At the DFT-HSE06 level, a S–Ga defect pair (S_C–Ga_Si) in 4H-silicon carbide (P6₃mc, #186) (4H polytype, charge 0, spin 1/2, on the hexagonal site of C and the hexagonal site of Si, about C1 symmetry, nucleus: C with 4 Si at 1.87 to 1.90 Å, 4.52 Å from the atom with the most spin) (remark: may not be the lowest state of this charge; the cell is far too small for this state; sensitive to the k-mesh; rough, as it's sensitive to the k-mesh) shows a smallest-magnitude principal value of the ¹³C hyperfine tensor of 34.8 MHz, an A(¹³C) principal value (second largest in magnitude) of 35.4 MHz, a ¹³C hyperfine tensor eigenvalue with the largest absolute value of 36.9 MHz and a core-polarization correction to the ¹³C Fermi-contact hyperfine coupling of 0.69 MHz.